DFT results

CdSnS3 [R3m], under uniaxial strain of +3% in the [1-100] direction / PBE+D3(BJ) / ⟨ε⊥⟩ -1.006 %
Er2Mn17B3 [R-3m] / DFT (PBE) / E_f -0.06 eV per atom
defect chalcopyrite zinc indium telluride, at 1.5 GPa / DFT (r2SCAN) / average electron effective mass 0.14 m₀
BaCaRu2O6 [Imm2], on the lattice of BaSrRu2O6 / DFT (PBE) / magnetic moment 0.39 μB per atom
Ge2InSbTe5 [P3m1], under uniaxial strain of -1.5% in the [1-100] direction / rVV10 / ⟨ε⊥⟩ 0.552 %
SrPbTi2O6 [I4mm] / SevenNet-0 (machine-learned potential) / elastic constant C44 59.61 GPa / VRH Poisson's ratio 0.241 / longitudinal sound velocity vl (polycrystalline) 4.403 km/s / S-wave velocity of the polycrystalline material 2.571 km/s / θD^el 361.5 K
GeSi2O6 [C2], shear strain of +4.5% between the [010] and [100] directions / AM05 (remark: doubtful: it includes the strain energy of another functional's geometry) / strain energy Es 2.252 meV/atom
wurtzite boron monophosphide / WC / elastic constant C33 464.6 GPa / elastic constant C44 134.0 GPa
CoNi4Si10 [R-3m], under uniaxial strain of -2.25% in the [0001] direction / MACE-MPA-0 (machine-learned potential) / strain energy Es 4.178 meV/atom / σ (uniaxial, tension positive) -4.602 GPa
ordered Hf0.5Zr0.5SiO4 [Cm] / WC / calculated VBM–CBM gap 4.20 eV
W3SeO12 [Pmm2] / DFT (r2SCAN) / average electron effective mass 0.59 m₀
BeBrCl [Ima2], +2% strain along the [001] axis, no transverse cell relaxation / r2SCAN+D3(BJ) / avg. NN distance rNN 2.081 Å / minimum first-shell coordination distance d_min of Cl 2.026 Å / largest Cl–ligand distance in the first coordination shell 2.026 Å
YSc2InN4 [I-4m2], under uniaxial strain of -2% in the [110] direction / DFT-LDA / strain energy Es 5.117 meV/atom / σ (uniaxial, tension positive) -6.866 GPa
zinc-blende aluminum monophosphide, +2.25% (001) biaxial strain / RPBE (remark: without LO-TO splitting) / maximum zone-center phonon frequency (no LO-TO splitting) 409 cm^-1; vs expt.: unstrained AlP (F-43m): zone-centre TO phonon = 54.6 meV (300 K)
In3Ga2AlP6 [P3m1] / GFN1-xTB (tight binding) / atomic volume 24.0 Å³/atom
Fe5Ni3 [C222], +1% biaxial strain in the (001) plane / DFT-LDA / N(E) within ~0.2 eV of EF 0.836 states/eV per atom / degree of spin polarisation around EF -60.67 % / largest atomic spin magnetic moment 2.694 Bohr magnetons
B1 rubidium chloride, -3% (001) biaxial strain / DFT (PBEsol) / density 3.020 g/cm3 / avg. NN distance rNN 3.174 Å / minimum first-shell coordination distance d_min of Rb 3.174 Å / largest Rb–ligand distance in the first coordination shell 3.300 Å / perpendicular strain ε⊥ along the (001) normal 0.851 %; vs expt.: unstrained RbCl (Fm-3m): density = 2.8222 g/cm³ (single crystal, 222 K)
HfTa4C5 [C2/m] / PET-MAD-S 1.6 (machine-learned potential) / isotropic shear modulus μ (Hill approximation) 144.1 GPa / modulus of elasticity (Hill average) 362.2 GPa; vs expt.: HfTa4C5 (Fm-3m): Young's modulus = 459 GPa (ceramic, hot-pressed, 6.6% porosity)
ZrS2 (zirconium disulphide) [Fm-3m] / PET-OMAD-S (machine-learned potential) / elastic constant C11 195.3 GPa / elastic constant C12 69.56 GPa / elastic constant C44 -15.04 GPa
CsRbMgSe2 [P-4m2] / DFT (PBEsol) / bulk modulus 24 GPa
Cd2AsI [R3m] / PBE+D3(BJ) (remark: without LO-TO splitting) / maximum zone-center phonon frequency (no LO-TO splitting) 208 cm^-1
IrCu5Al6 [Pmmm] / MACE-MPA-0 (machine-learned potential) / atomic volume 13.3 Å³/atom
TaVO5 [I4mm], at 10 GPa / DFT (PBEsol) / volume change -6.369 %
RbGaCuAs2 [P-4m2] / PET-MAD-S 1.6 (machine-learned potential) / atomic volume 26.5 Å³/atom